First-principles data

* Ge4SeTe3 in Pm, neutral missing Te atom (site 2 of 2), 32-atom cell: GAM computed largest E_g near the Fermi energy 0.260 eV, computed highest occupied to lowest unoccupied eigenvalue gap 0.260 eV
* La3NiIn3Ge2 in P-62m, (10-10) slab, 19.4 Å film: r²SCAN average nearest-neighbor distance ⟨d_NN⟩ 2.903 Å, film thickness measured between the outermost atomic centers 18.10 Å, shortest nearest-neighbor distance 2.783 Å